Computed values

PBEsol run on scheelite-type NaO4I in I41/a finished: unit-cell parameter a = 5.340 Å, unit-cell parameter c = 11.72 Å, ρ_calc = 4.250 g/cm^3, average nearest-neighbor distance = 1.914 Å; vs observed: a = 5.331, c = 11.954 Å (tetragonal), density 4174 kg/m³ (tetragonal, 298 K)